Computed values

Crystal; Space group; System; Functional; Result
Fe2CoPd; Fm-3m; (100) surface; DFT (r2SCAN); electron work function 4.03 eV
Mg3MoN4; C2; -; DFT (r2SCAN); E_f -0.91 eV atom⁻¹
ScFeGe; Pnnm; -; DFT (r2SCAN); "crystallographic density Dx 5.84 g/cm3; energy relative to competing phases 146 meV/atom; E_coh 4.64 eV atom⁻¹; electronic DOS g(EF) 0.62 per eV per atom"
Sn5Cr3Y2; #51; -; DFT (r2SCAN); "max. atomic moment 3.02 μB; volume magnetization μ0M 0.00 T; abs(P(EF)) 0.00 %"